## AlBN2 in R3m, (11-20) surface, 7.2 Å film
DFT (LDA) results
electron affinity (EA): 3.22 eV